Simulation summary

[a mean-field microkinetic model on RPBE//rev-vdW-DF2 (worse than guessing on published processes)] thermal Ir ALD (CpIr(COD) + HCOOH) on Ir(211), doses: 10 Pa for 2 s then 100 Pa for 10 s, with 5 s purges, cod: 1,5-cyclooctadiene (remark: this model missed its lab check; every site acts as a step edge in the model; the precursor already loosens a ligand as it lands; the model has no sink for the precursor's carbon, so any that stays limits growth; self-limited growth): net Ir GPC at 400 °C = 0.33 atoms/nm²